Relaxed structures from a DFT study of these cases:
- an O vacancy with added 2 F near the interface of SiO2 on Si0.5Ge0.5(001) strained to Si
- an O vacancy near the interface of SiO2 on Si0.5Ge0.5(001) strained to Si

They can include metastable forms and reference structures, such as a clean host or a free molecule. Learned potentials proposed many of the starting structures, and made any amorphous part.

A periodic cell (F2Ge44H6O68Si89, charge +1, net moment 1 μB), relaxed in r2SCAN:
209
Lattice="10.8886 0 0 0 10.8886 0 0.5626 0.159 30.5215" pbc="T T T"
O 2.851 8.176 0.12
O 8.365 2.679 0.251
Si 4.406 4.156 0.637
Si 1.68 7.103 0.58
Si 3.927 9.336 0.601
Si 1.306 1.269 0.713
Si 9.134 9.113 0.741
Si 7.278 1.55 0.768
Si 9.429 3.798 0.836
Si 7.492 7.362 0.751
Si 2.791 5.407 1.854
Ge 5.608 8.244 1.924
Si 8.295 5.508 1.992
Ge 0.131 8.244 1.964
Si 2.801 10.889 1.988
Ge 5.718 2.807 2.058
Si 8.277 10.83 2.116
Ge 0.091 2.658 2.175
Ge 4.204 1.395 3.349
Ge 4.194 6.778 3.292
Si 1.52 4.103 3.384
Ge 9.699 6.802 3.419
Si 1.483 9.568 3.424
Si 7.012 4.173 3.476
Si 6.864 9.564 3.469
Ge 9.613 1.28 3.555
Si 2.864 8.183 4.733
Si 2.869 2.774 4.769
Ge 0.154 5.406 4.841
Ge 5.539 5.447 4.824
Si 8.288 8.202 4.778
Si 8.31 2.773 4.853
Ge 0.135 10.822 4.924
Ge 5.513 10.903 4.857
Ge 1.537 1.399 6.218
Ge 6.942 1.4 6.233
Si 4.169 4.089 6.215
Ge 1.551 6.822 6.201
Ge 6.958 6.839 6.211
Si 4.14 9.518 6.21
Si 9.649 4.081 6.252
Si 9.59 9.495 6.254
Ge 5.551 2.774 7.632
Si 2.847 5.42 7.624
Si 8.278 5.421 7.608
Ge 5.562 8.223 7.627
Ge 11.011 8.173 7.617
Si 2.821 10.86 7.615
Si 8.264 10.869 7.628
Ge 0.145 2.759 7.659
Ge 4.167 1.353 9.009
Ge 9.61 1.359 9.037
Si 6.939 4.105 9.023
Ge 4.181 6.804 9.032
Ge 9.628 6.78 9.021
Si 1.482 9.53 9.017
Si 1.531 4.091 9.056
Si 6.933 9.555 9.053
Si 2.865 2.733 10.437
Si 8.257 2.765 10.415
Ge 11.018 5.411 10.449
Si 2.827 8.203 10.408
Si 8.28 8.175 10.398
Ge 10.985 10.835 10.442
Ge 5.572 5.421 10.457
Ge 5.536 10.893 10.456
Ge 1.527 1.325 11.823
Si 9.59 4.092 11.81
Ge 1.514 6.828 11.85
Si 4.145 9.529 11.822
Si 9.571 9.499 11.821
Ge 6.909 1.423 11.865
Si 4.19 4.069 11.852
Ge 6.971 6.818 11.858
Ge 10.943 2.688 13.136
Si 2.873 5.422 13.225
Ge 5.542 8.216 13.21
Ge 10.948 8.178 13.243
Si 8.196 10.819 13.184
Si 8.309 5.427 13.269
Si 2.811 10.802 13.275
Ge 5.558 2.816 13.359
Ge 9.599 1.244 14.525
Si 1.389 4.09 14.47
Ge 4.189 1.264 14.685
Ge 4.272 6.772 14.653
Ge 9.591 6.833 14.739
Si 1.452 9.441 14.674
Si 6.873 9.546 14.654
Si 7.015 4.168 14.754
Si 2.808 2.822 15.793
Si 8.351 2.658 15.965
Ge 11.069 5.398 16.035
Si 2.823 8.064 16.013
Si 11.009 10.871 15.96
F 3.95 3.976 16.088
Si 8.271 8.332 16.077
Ge 5.884 5.744 16.162
Ge 5.575 10.862 16.186
O 1.151 1.186 16.58
Si 9.976 3.711 17.279
Si 7.214 1.234 17.424
Si 1.83 6.434 17.402
Si 3.922 9.586 17.374
Si 9.427 9.878 17.42
O 2.369 3.012 17.552
Si 0.793 2.237 17.784
Ge 6.924 7.293 17.772
O 8.346 0.137 17.97
H 2.951 10.539 17.989
Si 3.083 4.479 18.291
O 6.513 2.172 18.582
O 4.64 4.146 18.6
H 9.509 4.1 18.621
O 1.061 7.124 18.678
O 10 8.988 18.681
Si 5.29 8.588 18.916
O 0.534 1.415 19.133
Si 6.016 3.546 19.303
O 7.25 4.609 19.32
O 9.517 6.425 19.405
Si 10.601 7.648 19.409
F 2.253 4.35 19.639
Si 7.917 6.091 19.626
O 5.908 9.868 19.747
O 4.72 7.524 20.039
Si 10.943 1.248 20.692
O 5.595 3.22 20.809
O 9.33 1.119 20.916
O 11.038 8.097 20.896
O 7.74 6.337 21.227
O 0.703 10.735 21.191
O 4.647 0.808 21.295
Si 5.62 10.414 21.254
O 0.563 2.575 21.416
O 3.147 2.871 21.744
Si 4.54 7.658 21.662
Si 4.654 2.349 21.796
Si 10.933 9.399 21.855
O 7.036 10.876 21.852
O 3.029 7.201 22.002
Si 8.601 0.224 22.084
O 1.508 4.934 22.132
O 4.886 9.2 22.051
O 9.352 9.678 22.098
Si 1.69 3.316 22.3
O 5.536 6.693 22.473
Si 7.033 6.129 22.682
Si 2.352 6.056 22.933
O 7.016 4.565 23.117
O 0.795 9.131 23.245
O 5.309 2.509 23.261
O 8.79 0.95 23.505
O 3.538 5.228 23.656
O 1.433 2.807 23.802
O 7.739 6.984 23.859
Si 6.277 3.501 24.105
O 1.46 6.746 24.078
H 1.91 3.226 24.527
Si 0.696 8.105 24.492
O 10.056 7.733 24.764
O 7.306 2.574 24.926
Si 8.169 1.205 24.975
O 5.405 4.333 25.183
Si 3.991 5.105 25.195
Si 8.61 7.223 25.208
O 7.253 10.812 25.407
O 4.13 6.57 25.84
O 1.344 8.768 25.791
O 2.809 4.215 25.869
O 9.412 1.434 25.98
O 8.724 5.811 26.008
O 7.987 8.373 26.171
O 5.471 8.859 26.211
Si 6.923 9.574 26.415
H 2.893 10.661 26.432
O 0.806 2.71 26.705
Si 4.587 7.686 26.923
Si 2.183 9.495 26.966
Si 10.194 2.24 27.138
Si 2.085 3.576 27.168
O 9.368 3.603 27.466
Si 8.99 5.185 27.481
O 3.268 8.405 27.531
O 3.165 2.614 27.879
O 5.302 4.198 27.933
O 6.957 10.197 27.916
O 5.453 6.882 28.045
O 1.685 4.791 28.141
O 1.15 9.986 28.114
O 5.448 1.488 28.243
O 10.222 6.028 28.151
O 7.635 5.366 28.34
O 10.356 1.19 28.368
Si 4.621 2.845 28.534
Si 6.052 5.483 28.611
Si 6.19 0.248 28.989
Si 0.597 5.553 29.057
Si 11.029 10.785 29.092
O 9.92 9.753 29.686
O 1.386 6.763 29.784
H 7.763 7.289 29.841
O 5.103 10.232 29.79
O 7.262 0.909 29.992
O 4.476 3.131 30.123
O 10.899 4.498 30.12
H 2.446 2.319 30.23
O 5.779 5.405 30.216
O 0.917 0.372 30.423

A periodic cell (F2Ge44H6O68Si89), relaxed in r2SCAN:
209
Lattice="10.8886 0 0 0 10.8886 0 0.5626 0.159 30.5215" pbc="T T T"
O 2.851 8.173 0.119
O 8.364 2.679 0.246
Si 4.407 4.156 0.642
Si 1.681 7.1 0.583
Si 3.927 9.333 0.604
Si 1.309 1.266 0.716
Si 9.134 9.115 0.741
Si 7.276 1.551 0.769
Si 9.432 3.795 0.832
Si 7.494 7.362 0.75
Si 2.791 5.405 1.858
Ge 5.608 8.24 1.926
Si 8.298 5.507 1.988
Ge 0.131 8.243 1.964
Si 2.802 10.886 1.991
Ge 5.717 2.805 2.061
Si 8.274 10.83 2.116
Ge 0.088 2.652 2.176
Ge 4.194 6.776 3.297
Ge 4.203 1.392 3.353
Si 1.518 4.098 3.387
Ge 9.698 6.8 3.421
Si 1.482 9.565 3.427
Si 7.015 4.173 3.476
Si 6.863 9.562 3.471
Ge 9.61 1.277 3.559
Si 2.862 8.18 4.738
Si 2.866 2.768 4.773
Ge 0.152 5.402 4.844
Ge 5.541 5.444 4.827
Si 8.286 8.199 4.781
Si 8.307 2.772 4.857
Ge 0.134 10.819 4.927
Ge 5.513 10.899 4.862
Ge 1.533 1.395 6.225
Ge 6.939 1.398 6.238
Si 4.169 4.083 6.216
Ge 1.549 6.817 6.205
Ge 6.957 6.837 6.218
Si 4.139 9.513 6.216
Si 9.646 4.077 6.258
Si 9.589 9.491 6.257
Ge 5.546 2.77 7.638
Si 2.846 5.411 7.625
Si 8.277 5.418 7.616
Ge 5.558 8.218 7.636
Ge 11.008 8.167 7.622
Si 2.82 10.856 7.622
Si 8.262 10.865 7.631
Ge 0.141 2.755 7.667
Ge 4.164 1.349 9.018
Ge 9.602 1.355 9.045
Si 6.933 4.103 9.029
Ge 4.18 6.79 9.037
Ge 9.628 6.775 9.031
Si 1.481 9.522 9.023
Si 1.53 4.088 9.062
Si 6.931 9.555 9.059
Si 2.866 2.734 10.445
Si 8.247 2.762 10.423
Si 2.823 8.185 10.411
Si 8.274 8.169 10.403
Ge 10.982 10.829 10.443
Ge 5.567 5.414 10.472
Ge 11.019 5.406 10.461
Ge 5.534 10.89 10.469
Ge 1.524 1.32 11.821
Si 9.576 4.095 11.818
Si 4.151 9.501 11.821
Si 9.567 9.494 11.822
Ge 6.892 1.435 11.882
Si 4.184 4.064 11.874
Ge 1.52 6.814 11.87
Ge 6.968 6.817 11.867
Ge 10.937 2.689 13.128
Ge 5.522 8.184 13.234
Ge 10.944 8.171 13.246
Si 8.188 10.819 13.177
Si 2.889 5.427 13.263
Si 8.278 5.408 13.284
Si 2.808 10.775 13.254
Ge 5.559 2.832 13.396
Ge 9.586 1.251 14.515
Si 1.389 4.07 14.475
Si 6.874 9.541 14.645
Ge 4.17 1.233 14.665
Ge 4.333 6.713 14.719
Ge 9.581 6.825 14.732
Si 1.452 9.437 14.673
Si 6.948 4.251 14.816
Si 2.722 2.708 15.805
Si 8.318 2.683 15.919
Si 11.011 10.888 15.943
Ge 11.062 5.39 16.028
Si 2.838 8.053 15.992
F 3.928 3.8 16.07
Si 8.302 8.362 16.067
Ge 5.571 10.853 16.176
O 1.155 1.24 16.539
Ge 5.69 5.579 16.451
Si 9.929 3.717 17.26
Si 7.217 1.248 17.393
Si 1.83 6.433 17.385
Si 3.925 9.569 17.372
Si 9.443 9.902 17.401
O 2.314 3.008 17.569
Ge 6.942 7.329 17.718
Si 0.748 2.256 17.779
O 8.358 0.16 17.946
H 2.957 10.533 17.977
Si 3.052 4.462 18.303
O 6.533 2.184 18.562
H 9.449 4.109 18.597
O 1.059 7.137 18.658
O 10.017 9.016 18.67
O 4.527 3.995 18.782
Si 5.341 8.606 18.899
O 0.505 1.402 19.112
Si 6.016 3.528 19.32
O 7.196 4.653 19.312
O 9.512 6.436 19.385
Si 10.596 7.657 19.381
F 2.116 4.395 19.599
Si 7.895 6.134 19.588
O 5.892 9.91 19.753
O 4.775 7.536 20.035
Si 10.95 1.248 20.676
O 9.34 1.142 20.933
O 5.742 3.146 20.857
O 11.026 8.095 20.881
O 7.754 6.346 21.212
O 0.702 10.73 21.173
Si 5.617 10.423 21.266
O 4.63 0.803 21.361
O 0.615 2.56 21.398
Si 4.572 7.658 21.648
O 3.213 2.947 21.662
Si 4.696 2.36 21.801
Si 10.926 9.397 21.831
O 7.036 10.896 21.861
O 3.056 7.197 21.983
Si 8.603 0.237 22.083
O 1.521 4.933 22.14
O 4.909 9.195 22.066
O 9.349 9.689 22.093
Si 1.75 3.317 22.256
O 5.554 6.691 22.481
Si 7.058 6.136 22.663
Si 2.371 6.063 22.919
O 7.04 4.577 23.128
O 0.787 9.135 23.227
O 5.281 2.545 23.297
O 8.792 0.954 23.513
O 3.553 5.24 23.658
O 1.551 2.762 23.755
O 7.773 6.992 23.842
Si 6.283 3.525 24.112
O 1.477 6.759 24.062
H 2.02 3.195 24.477
Si 0.713 8.117 24.476
O 10.081 7.742 24.794
O 7.305 2.585 24.933
Si 8.164 1.214 24.975
O 5.431 4.375 25.197
Si 4.002 5.119 25.195
Si 8.623 7.232 25.2
O 7.244 10.823 25.41
O 1.383 8.792 25.761
O 2.829 4.21 25.864
O 4.112 6.582 25.851
O 9.405 1.437 25.987
O 8.728 5.822 26.008
O 7.988 8.382 26.159
O 5.47 8.862 26.215
Si 6.922 9.579 26.412
H 2.906 10.685 26.457
O 0.806 2.712 26.689
Si 4.583 7.694 26.929
Si 2.19 9.51 26.962
Si 10.196 2.247 27.134
Si 2.085 3.58 27.154
O 9.375 3.613 27.463
Si 8.989 5.194 27.48
O 3.269 8.421 27.54
O 3.155 2.62 27.884
O 5.295 4.198 27.935
O 6.956 10.2 27.916
O 5.448 6.884 28.048
O 1.673 4.801 28.117
O 1.133 9.984 28.095
O 5.437 1.487 28.243
O 10.214 6.036 28.162
O 7.629 5.364 28.333
O 10.364 1.201 28.368
Si 4.613 2.845 28.537
Si 6.047 5.482 28.611
Si 6.186 0.249 28.989
Si 0.596 5.552 29.055
Si 11.03 10.789 29.087
O 9.917 9.763 29.684
O 1.391 6.756 29.783
H 7.762 7.293 29.839
O 5.102 10.229 29.789
O 7.258 0.916 29.988
O 4.475 3.132 30.125
O 10.905 4.486 30.111
H 2.448 2.323 30.239
O 5.778 5.404 30.216
O 0.933 0.368 30.41

A periodic cell (F2Ge44H6O68Si89, charge +2), relaxed in HSE06:
209
Lattice="10.8886 0 0 0 10.8886 0 0.5626 0.159 30.5215" pbc="T T T"
O 2.873 8.164 0.145
O 8.377 2.676 0.278
Si 4.426 4.162 0.64
Si 1.703 7.094 0.594
Si 3.944 9.325 0.62
Si 1.325 1.243 0.716
Si 7.292 1.543 0.779
Si 7.517 7.35 0.775
Si 9.154 9.107 0.754
Si 9.441 3.79 0.857
Si 2.815 5.406 1.867
Ge 5.628 8.232 1.937
Si 8.308 5.498 2.017
Ge 0.148 8.235 1.974
Si 2.807 10.867 2.006
Ge 5.727 2.8 2.062
Si 8.29 10.821 2.124
Ge 0.115 2.642 2.178
Ge 4.211 6.772 3.305
Ge 4.213 1.387 3.35
Si 1.542 4.093 3.386
Ge 9.716 6.795 3.43
Si 1.496 9.552 3.442
Si 7.021 4.161 3.488
Si 6.881 9.555 3.477
Ge 9.629 1.27 3.56
Si 2.88 8.172 4.743
Si 2.884 2.766 4.773
Ge 0.173 5.393 4.841
Ge 5.548 5.436 4.834
Si 8.303 8.195 4.782
Si 8.324 2.764 4.856
Ge 0.145 10.81 4.933
Ge 5.525 10.896 4.857
Ge 1.552 1.391 6.218
Ge 6.957 1.387 6.233
Si 4.176 4.078 6.225
Ge 1.566 6.808 6.205
Ge 6.973 6.828 6.211
Si 4.153 9.511 6.211
Si 9.663 4.072 6.25
Si 9.598 9.485 6.261
Ge 5.566 2.762 7.63
Si 2.854 5.407 7.633
Si 8.293 5.409 7.604
Ge 5.576 8.215 7.622
Ge 11.025 8.162 7.614
Si 2.834 10.849 7.612
Si 8.274 10.857 7.631
Ge 0.157 2.749 7.655
Ge 4.179 1.342 9.006
Ge 9.623 1.35 9.033
Si 6.958 4.093 9.015
Ge 4.192 6.801 9.028
Ge 9.638 6.771 9.017
Si 1.493 9.523 9.011
Si 1.536 4.078 9.061
Si 6.944 9.542 9.052
Si 2.872 2.718 10.432
Si 8.27 2.753 10.41
Ge 5.587 5.412 10.438
Ge 11.018 5.4 10.449
Si 2.834 8.2 10.399
Si 8.296 8.169 10.393
Ge 10.997 10.826 10.437
Ge 5.546 10.877 10.452
Ge 1.538 1.313 11.823
Si 4.205 4.061 11.826
Si 9.596 4.071 11.814
Ge 1.516 6.827 11.835
Ge 6.984 6.804 11.842
Si 4.137 9.53 11.82
Si 9.584 9.493 11.816
Ge 6.93 1.399 11.854
Ge 10.96 2.676 13.141
Si 2.878 5.407 13.184
Ge 5.568 8.228 13.18
Ge 10.96 8.178 13.239
Si 8.218 10.807 13.186
Ge 5.559 2.789 13.325
Si 8.325 5.428 13.264
Si 2.814 10.799 13.289
Ge 9.619 1.232 14.531
Si 1.41 4.098 14.457
Ge 4.235 6.8 14.604
Si 6.876 9.544 14.647
Ge 4.207 1.265 14.69
Si 7.049 4.093 14.72
Ge 9.609 6.821 14.733
Si 1.46 9.43 14.681
Si 2.885 2.894 15.776
Si 8.382 2.634 15.99
Ge 11.092 5.394 16.026
Ge 5.981 5.832 16.014
Si 2.826 8.061 16.032
Si 11.007 10.842 15.969
F 4.012 4.075 16.066
Si 8.226 8.272 16.061
Ge 5.585 10.853 16.187
O 1.149 1.124 16.625
Si 10.022 3.701 17.271
Si 7.218 1.216 17.434
Si 1.839 6.422 17.413
Si 3.932 9.587 17.377
Si 9.397 9.831 17.421
O 2.427 3.019 17.52
Si 0.838 2.223 17.783
Ge 6.886 7.229 17.836
O 8.337 0.101 17.96
H 2.957 10.534 17.985
Si 3.143 4.485 18.279
O 4.738 4.221 18.481
O 6.511 2.16 18.579
H 9.562 4.102 18.61
O 1.06 7.099 18.68
O 9.982 8.935 18.656
Si 5.259 8.587 18.947
O 0.566 1.461 19.155
Si 6.026 3.539 19.293
O 7.294 4.56 19.347
O 9.526 6.403 19.421
Si 10.608 7.629 19.419
F 2.406 4.306 19.66
Si 7.948 6.036 19.674
O 5.906 9.857 19.748
O 4.704 7.526 20.063
Si 10.954 1.269 20.71
O 5.483 3.243 20.755
O 9.343 1.13 20.92
O 11.049 8.117 20.882
O 0.713 10.75 21.184
O 4.659 0.806 21.274
O 7.754 6.31 21.251
Si 5.631 10.416 21.259
O 0.552 2.597 21.438
Si 4.549 7.666 21.694
Si 4.632 2.337 21.8
O 3.117 2.817 21.831
O 7.053 10.877 21.825
Si 10.945 9.414 21.851
O 3.043 7.211 22.032
Si 8.613 0.23 22.086
O 1.533 4.942 22.127
O 4.901 9.209 22.059
O 9.366 9.687 22.08
Si 1.668 3.327 22.343
O 5.563 6.709 22.483
Si 7.048 6.126 22.716
Si 2.355 6.063 22.952
O 7.012 4.565 23.136
O 5.354 2.493 23.223
O 0.804 9.137 23.234
O 8.785 0.938 23.511
O 3.534 5.236 23.676
O 1.352 2.859 23.841
O 7.768 6.977 23.875
Si 6.281 3.483 24.11
O 1.444 6.753 24.074
Si 0.704 8.123 24.492
H 1.832 3.258 24.572
O 10.065 7.772 24.776
O 7.309 2.56 24.926
Si 8.177 1.198 24.986
O 5.382 4.288 25.18
Si 3.989 5.091 25.212
Si 8.634 7.232 25.229
O 7.266 10.807 25.425
O 1.378 8.792 25.769
O 2.797 4.22 25.884
O 4.161 6.551 25.853
O 9.423 1.441 25.977
O 8.768 5.823 26.022
O 7.993 8.373 26.183
O 5.483 8.848 26.224
Si 6.929 9.571 26.432
H 2.918 10.668 26.462
O 0.82 2.696 26.726
Si 4.6 7.675 26.933
Si 2.199 9.496 26.969
Si 10.204 2.233 27.144
Si 2.093 3.569 27.188
O 9.386 3.602 27.47
Si 9.015 5.184 27.491
O 3.274 8.393 27.524
O 3.187 2.619 27.885
O 5.332 4.191 27.944
O 6.954 10.196 27.93
O 5.459 6.874 28.059
O 1.15 9.97 28.107
O 1.69 4.772 28.168
O 10.241 6.019 28.175
O 5.456 1.488 28.275
O 7.652 5.373 28.335
O 10.357 1.17 28.362
Si 4.638 2.849 28.547
Si 6.072 5.48 28.617
Si 6.199 0.246 29.009
Si 0.612 5.544 29.08
Si 11.038 10.772 29.087
O 9.939 9.744 29.702
O 1.411 6.745 29.806
O 5.122 10.233 29.823
H 7.795 7.264 29.868
O 7.276 0.903 30.008
O 4.476 3.151 30.13
O 10.907 4.506 30.153
O 5.808 5.401 30.223
H 2.506 2.285 30.253
O 0.935 0.368 30.409

A periodic cell (F2Ge44H6O68Si89, charge +1, net moment 1 μB), relaxed in HSE06:
209
Lattice="10.8886 0 0 0 10.8886 0 0.5626 0.159 30.5215" pbc="T T T"
O 2.86 8.168 0.139
O 8.364 2.681 0.271
Si 4.413 4.167 0.638
Si 1.691 7.097 0.593
Si 3.933 9.328 0.618
Si 1.315 1.248 0.716
Si 7.28 1.549 0.776
Si 7.505 7.359 0.771
Si 9.143 9.114 0.751
Si 9.43 3.795 0.853
Si 2.804 5.411 1.867
Ge 5.616 8.238 1.937
Si 8.298 5.504 2.01
Ge 0.136 8.239 1.972
Si 2.798 10.871 2.003
Ge 5.715 2.804 2.061
Si 8.278 10.828 2.122
Ge 0.102 2.647 2.175
Ge 4.2 6.778 3.305
Ge 4.201 1.391 3.352
Si 1.529 4.098 3.386
Ge 9.703 6.8 3.43
Si 1.484 9.557 3.44
Si 7.011 4.168 3.483
Si 6.87 9.562 3.477
Ge 9.616 1.277 3.559
Si 2.868 8.178 4.744
Si 2.87 2.771 4.774
Ge 0.16 5.399 4.843
Ge 5.541 5.442 4.832
Si 8.29 8.201 4.783
Si 8.311 2.771 4.856
Ge 0.135 10.817 4.931
Ge 5.514 10.901 4.86
Ge 1.538 1.396 6.222
Ge 6.945 1.395 6.235
Si 4.168 4.085 6.22
Ge 1.554 6.815 6.207
Ge 6.961 6.836 6.216
Si 4.141 9.516 6.215
Si 9.649 4.077 6.253
Si 9.588 9.492 6.26
Ge 5.552 2.77 7.632
Si 2.848 5.413 7.629
Si 8.281 5.416 7.609
Ge 5.562 8.22 7.63
Ge 11.012 8.168 7.617
Si 2.822 10.855 7.617
Si 8.264 10.864 7.631
Ge 0.144 2.755 7.66
Ge 4.167 1.351 9.009
Ge 9.607 1.356 9.039
Si 6.94 4.102 9.02
Ge 4.18 6.802 9.035
Ge 9.627 6.777 9.021
Si 1.482 9.525 9.016
Si 1.531 4.087 9.057
Si 6.934 9.552 9.055
Si 2.864 2.729 10.435
Si 8.252 2.763 10.414
Ge 11.02 5.41 10.447
Si 2.824 8.201 10.408
Si 8.278 8.172 10.396
Ge 10.984 10.83 10.438
Ge 5.572 5.416 10.454
Ge 5.537 10.891 10.456
Ge 1.528 1.319 11.82
Si 4.187 4.065 11.846
Si 9.586 4.091 11.801
Si 4.14 9.53 11.818
Si 9.569 9.496 11.816
Ge 6.906 1.421 11.868
Ge 1.512 6.825 11.852
Ge 6.97 6.815 11.854
Ge 10.937 2.684 13.122
Si 2.871 5.413 13.219
Ge 5.535 8.212 13.201
Ge 10.944 8.179 13.242
Si 8.193 10.81 13.179
Si 8.308 5.423 13.261
Si 2.81 10.799 13.275
Ge 5.551 2.814 13.357
Ge 9.597 1.241 14.514
Si 1.383 4.083 14.457
Ge 4.264 6.768 14.644
Si 6.866 9.54 14.645
Ge 4.184 1.264 14.689
Si 7.013 4.167 14.741
Ge 9.581 6.831 14.732
Si 1.453 9.441 14.671
Si 2.788 2.817 15.796
Si 8.345 2.655 15.947
Si 11.01 10.875 15.95
Ge 11.067 5.396 16.014
Si 2.82 8.06 16.008
F 3.915 3.989 16.092
Ge 5.886 5.747 16.145
Si 8.259 8.328 16.069
Ge 5.573 10.853 16.18
O 1.148 1.188 16.578
Si 9.967 3.713 17.253
Si 7.213 1.234 17.408
Si 1.824 6.427 17.388
Si 3.922 9.576 17.37
Si 9.42 9.877 17.398
O 2.355 3.012 17.549
Si 0.781 2.242 17.776
Ge 6.92 7.287 17.772
O 8.348 0.14 17.947
H 2.951 10.528 17.98
Si 3.088 4.48 18.269
O 6.512 2.178 18.558
H 9.497 4.115 18.589
O 4.645 4.15 18.574
O 9.993 8.976 18.646
O 1.046 7.114 18.657
Si 5.286 8.586 18.919
O 0.516 1.438 19.13
Si 6.011 3.544 19.286
O 7.245 4.605 19.318
O 9.51 6.428 19.407
Si 10.595 7.648 19.389
F 2.282 4.364 19.629
Si 7.915 6.083 19.628
O 5.898 9.868 19.744
O 4.723 7.529 20.048
Si 10.938 1.267 20.691
O 5.576 3.211 20.784
O 9.329 1.142 20.93
O 11.037 8.119 20.866
O 7.74 6.322 21.227
O 0.698 10.752 21.176
O 4.643 0.804 21.293
Si 5.618 10.415 21.25
O 0.567 2.588 21.413
Si 4.549 7.665 21.668
Si 4.65 2.345 21.786
O 3.144 2.865 21.754
Si 10.93 9.413 21.831
O 7.037 10.879 21.835
O 3.042 7.204 22.007
Si 8.598 0.231 22.081
O 1.519 4.94 22.134
O 4.891 9.206 22.054
O 9.352 9.69 22.075
Si 1.691 3.323 22.302
O 5.553 6.712 22.481
Si 7.043 6.131 22.687
Si 2.353 6.066 22.935
O 7.005 4.573 23.129
O 5.317 2.507 23.241
O 0.787 9.14 23.22
O 8.775 0.933 23.512
O 3.531 5.243 23.667
O 1.426 2.815 23.8
O 7.767 6.978 23.856
Si 6.267 3.497 24.1
O 1.449 6.763 24.062
H 1.891 3.239 24.526
Si 0.698 8.128 24.475
O 10.063 7.767 24.775
O 7.297 2.571 24.916
Si 8.161 1.206 24.979
O 5.382 4.308 25.18
Si 3.983 5.101 25.202
Si 8.623 7.236 25.21
O 7.245 10.821 25.427
O 4.143 6.561 25.848
O 1.368 8.802 25.755
O 2.791 4.226 25.873
O 9.405 1.449 25.975
O 8.752 5.832 26.017
O 7.981 8.383 26.162
O 5.471 8.854 26.223
Si 6.917 9.577 26.425
H 2.907 10.675 26.456
O 0.808 2.703 26.713
Si 4.585 7.681 26.928
Si 2.185 9.502 26.958
Si 10.192 2.241 27.136
Si 2.081 3.576 27.173
O 9.377 3.612 27.463
Si 9.002 5.194 27.485
O 3.26 8.4 27.517
O 3.173 2.626 27.875
O 5.323 4.193 27.939
O 6.943 10.198 27.926
O 5.444 6.877 28.053
O 1.135 9.976 28.095
O 1.674 4.778 28.154
O 10.228 6.027 28.17
O 5.44 1.489 28.27
O 7.64 5.379 28.33
O 10.35 1.179 28.355
Si 4.624 2.853 28.542
Si 6.06 5.484 28.613
Si 6.187 0.249 29.005
Si 0.599 5.547 29.074
Si 11.028 10.78 29.081
O 9.928 9.753 29.697
O 1.402 6.745 29.801
O 5.111 10.234 29.817
H 7.779 7.278 29.863
O 7.264 0.911 30.001
O 4.462 3.159 30.123
O 10.894 4.505 30.141
O 5.795 5.405 30.217
H 2.497 2.29 30.254
O 0.93 0.375 30.398
